| Crystal | System | Functional | Remark | Result |
|---|---|---|---|---|
| a-Al2O3 slab with 7.2 surface OH per nm² | reaction O-H* + SiCl4 → O-SiCl3* + HCl, supercell area 1.11 nm², p_gas = 10 Pa | transition-state theory on rev-vdW-DF2//r2SCAN+rVV10 | this method missed its lab check on sticking probabilities; a lower path may exist; an adduct forms first, over the path's highest saddle; one patch of a glass that a learned potential made; other bonds change too; the slab has a lower form | log10 of the reaction probability per surface collision at 250 °C -2.1 |
| a-TiO2 slab with 4.1 surface OH per nm² | reaction O-H* + Ru(dmpd)2 → O-Ru(dmpd)* + Hdmpd (Ru(dmpd)2 = bis(2,4-dimethylpentadienyl)ruthenium), supercell area 1.46 nm², p_gas = 10 Pa | transition-state theory on r2SCAN+rVV10 | this method missed its lab check on sticking probabilities; one patch of a glass that a learned potential made | log10 of the reaction probability per surface collision at 250 °C -1.3 |
| TiN(100) (clean surface) | reaction [CH3O3S]* + MoO2Cl2 → Cl* + [CH3O3S]MoO2Cl* at a full inhibitor layer of methanesulfonic acid (bound by MeSO3H → CH3SO3* + ½ H2; 5.6 per nm²), supercell area 1.78 nm², p_gas = 10 Pa | transition-state theory on optB88-vdW//r2SCAN+rVV10 | not checked against measurements; from a constrained structure, not a true saddle; with estimated vibrations | log10 of the reaction probability per surface collision at 400 °C -37.6 |
| a-SiO2 slab with 4.1 surface OH per nm² | reaction [C2H3O2]* + Mo(PhEt)2 → [C2H3O2]Mo(PhEt)* + PhEt (Mo(PhEt)2 = bis(ethylbenzene)molybdenum) at a full inhibitor layer of acetic acid (bound by AcOH + OH* → C2H3O2* + H2O; 3.4 per nm²), less one molecule per cell,, supercell area 1.45 nm², p_gas = 10 Pa | transition-state theory on r2SCAN+rVV10 | not checked against measurements; from a constrained structure, not a true saddle; one patch of a glass that a learned potential made; the constraint may raise the top; the products lie above the transition state; the slab has a lower form; with estimated vibrations | log10 of the reaction probability per surface collision at 250 °C -16.2 |
| pristine Mo(110) | reaction Ta(NtBu)(NMe2)3 → C10H26N4Ta* + H* (by C-H scission; Ta(NtBu)(NMe2)3 = (tert-butylimido)tris(dimethylamido)tantalum) at a full inhibitor layer of butanethiol (bound by BuSH → C4H9S* + ½ H2; 5.9 per nm²), less one molecule per cell,, supercell area 1.54 nm², p_gas = 10 Pa | transition-state theory on optB88-vdW//r2SCAN+rVV10 | not checked against measurements; from a constrained structure, not a true saddle; with estimated vibrations | log10 of the reaction probability per surface collision at 250 °C -37.1 |
| a-HfO2 slab with 6.7 surface OH per nm² | reaction [C6H6N]* + Hf(OiPr)4 → OiPr* + [C6H6N]Hf(OiPr)3 (Hf(OiPr)4 = tetraisopropoxohafnium) at a full inhibitor layer of aniline (bound by aniline + OH* → C6H6N* + H2O; 4.2 per nm²), less one molecule per cell,, supercell area 1.19 nm², p_gas = 10 Pa | transition-state theory on rev-vdW-DF2//r2SCAN+rVV10 | not checked against measurements; from a constrained structure, not a true saddle; one patch of a glass that a learned potential made; with estimated vibrations | log10 of the reaction probability per surface collision at 250 °C -9.9 |
| amorphous MoO3 with 4.1 × 10¹⁴ OH/cm² (model of Mo native oxide) | reaction Ru(tmm)(CO)3 → Ru(tmm)(CO)2* + CO (Ru(tmm)(CO)3 = tricarbonyl(trimethylenemethane)ruthenium) at a full inhibitor layer of acetic acid (bound by AcOH + OH* → C2H3O2* + H2O; 4.1 per nm²), supercell area 1.46 nm², p_gas = 10 Pa | transition-state theory on optB88-vdW//r2SCAN+rVV10 | not checked against measurements; from a constrained structure, not a true saddle; one patch of a glass that a learned potential made; the reference layer relaxed to a lower form; with estimated vibrations | log10 of the reaction probability per surface collision at 250 °C -13.6 |
| W-terminated WC(0001), bare | reaction MoO2Cl2 → MoO2Cl* + Cl* at a full inhibitor layer of aniline (bound by aniline → C6H6N* + ½ H2; 3.4 per nm²), less one molecule per cell,, supercell area 0.88 nm², p_gas = 10 Pa | transition-state theory on optB88-vdW//r2SCAN+rVV10 | not checked against measurements; an upper limit; the layer has a lower form; with estimated vibrations | log10 of the reaction probability per surface collision at 400 °C 0.0 |
| a-Si3N4 with 4.3 NH2/nm² and 4.3 NH/nm² | reaction N-H* + Ru(EtCp)(NC4H4) → N-Ru(EtCp)* + pyrrole (Ru(EtCp)(NC4H4) = (ethylcyclopentadienyl)(pyrrolyl)ruthenium), supercell area 1.16 nm², p_gas = 10 Pa | transition-state theory on HSE06-D3(BJ)//r2SCAN+rVV10 | r2SCAN+rVV10 missed its lab check on sticking probabilities; its edge-sharing tetrahedra may be unusually reactive; one patch of a glass that a learned potential made; the slab has a lower form | log10 of the reaction probability per surface collision at 250 °C -8.4 |
| bare W(110) | reaction Hf(NMe2)4 → C8H23HfN4* + H* (by C-H scission; Hf(NMe2)4 = tetrakis(dimethylamido)hafnium) at a full inhibitor layer of FC6H4NH2 (bound by FC6H4NH2 → C6H5NF* + ½ H2; 2.7 per nm²), 1.48 nm² cell, gas at 10 Pa | transition-state theory on rev-vdW-DF2//r2SCAN+rVV10 | not checked against measurements; other bonds change too; with estimated vibrations | log10 of the reaction probability per surface collision at 250 °C 0.0 |
| pristine Ru(0001) | reaction Mn(EtCp)2 → C14H17Mn* + H* (by C-H scission; Mn(EtCp)2 = bis(ethylcyclopentadienyl)manganese), supercell area 1.01 nm², p_gas = 10 Pa | transition-state theory on optB88-vdW//r2SCAN+rVV10 | r2SCAN+rVV10 missed its lab check on sticking probabilities; crowded by its periodic images; the gas's spin state is unsure | log10 of the reaction probability per surface collision at 250 °C 0.0 |
| bare Rh(111) | reaction MoO2Cl2 → MoO2Cl* + Cl* at a full inhibitor layer of (dimethylamino)trimethylsilane (bound by SiMe3(NMe2) → SiC5H14N* + ½ H2; 2.0 per nm²), less one molecule per cell,, 0.99 nm² cell, gas at 10 Pa | transition-state theory on r2SCAN+rVV10 | not checked against measurements; an upper limit; r2SCAN+rVV10's magnetism here may be an artefact; with estimated vibrations | log10 of the reaction probability per surface collision at 400 °C 0.0 |